compound; space group; method; average nearest-neighbor distance at the 4-coordinate Sc site [Å]
ScAlN2; Cm; GGA-PBEsol; 2.078
ZnSc2Se2Te2; C2; GGA-PBEsol; 2.669
YScAlN3; P21; GGA-PBE; 2.124
Ca3Sc2N4; C2/c; GGA-PBE; 2.136
ScAl2BN4; Cm; PBE+D3(BJ); 2.178
ScIn3O6; Cm; GGA-PBE; 2.125
ScLuAl2O6; P21/c; r²SCAN; 2.067
Sc2Al3BN6; Cm; r²SCAN; 2.077
Sc3BN4; Pm; GGA-PBEsol; 2.109
LuScGaAlO6; Cm; GGA-PBE; 2.051
AgScSSe; Cc; GGA-PBEsol; 2.498
ScGa2Al3N6; Cm; GGA-PBE; 2.076
ScIn2AlN4; Cm; GGA-PBE; 2.097
Sc3AlB2N6; Cm; r²SCAN; 2.108